According to r²SCAN, Y2ScMg3 (P4/mmm, No. 123) has a G of 27.5 GPa, an elastic modulus of 68.9 GPa, a Poisson's ratio (μ) of 0.25, a density ρ of 3.12 g cm⁻³, a bulk modulus B of 46.6 GPa and an A^U of 2.9.
According to r²SCAN, Y6MgPd2 (Immm, No. 71) has a closest Y–Pd contact distance of 2.76 Å and a closest Y–Mg contact distance of 3.14 Å.
At the r2SCAN+rVV10 level, Ba7InBi2O2 (I4/mmm, No. 139) shows a largest magnetic moment from the spin density integrated over an atomic sphere of 0.27 Bohr magnetons.
According to r²SCAN, Sc5GaGe2 (I4/mcm) has an interband imaginary permittivity ε″ at 0.5 eV of 57, an interband imaginary permittivity ε″ at 0.75 eV of 34, an interband imaginary permittivity ε″ at 1 eV of 35, an interband imaginary permittivity ε″ at 1.25 eV of 31, an interband imaginary permittivity ε″ at 1.5 eV of 20 and an interband imaginary permittivity ε″ at 2 eV of 13.
At the r²SCAN level, YMgGa (P-62m) shows a G of 53.4 GPa, an elastic modulus of 125 GPa, a Poisson's ratio (μ) of 0.17, a density ρ of 4.50 g cm⁻³, a bulk modulus B of 64.3 GPa and an A^U of 0.24.
According to r²SCAN, Ce3Ni6Si2 (Im-3m, No. 229) has a perceptual lightness L* of 80, an a* value of 3, a color parameter b* of 1 and a C* of 3.
According to r²SCAN, La2Al3Ge2 (C2/m, No. 12) has a stiffness coefficient c11 of 143 GPa, a stiffness coefficient c12 of 49.4 GPa, a stiffness coefficient c13 of 29.5 GPa, a stiffness coefficient c22 of 117 GPa, a stiffness coefficient c23 of 54.1 GPa and a stiffness coefficient c33 of 120 GPa.
According to r2SCAN+rVV10, C16H32CuN14O6 (P-1, No. 2) has a closest Cu–N contact distance of 2.00 Å.